Computed values

We ran r²SCAN+rVV10 on BiSnZn2Ba (space group P4/nmm) and found that its bulk modulus is 51 GPa.
We ran DFT (r2SCAN) on RuTaSi (space group Pnma) and found that its bulk modulus is 260 GPa.
We ran DFT (r2SCAN) on CoRhIr4 (space group Pmmn) and found that its bulk modulus is 325 GPa.
When Mn3Hf (space group P3m1) is calculated with DFT (r2SCAN), the bulk modulus is 83 GPa.
When W2O5 (space group P2/m) is calculated with r²SCAN+U, the bulk modulus is 213 GPa.
When TiAg2Te3O12 (space group C2/m) is calculated with DFT (r2SCAN), the bulk modulus is 133 GPa.
When Fe2Ni8Rh (space group C2/m) is calculated with DFT (r2SCAN), the bulk modulus is 215 GPa.
When PtAgAsS2 (space group Cmc21) is calculated with DFT (r2SCAN), the bulk modulus is 102 GPa.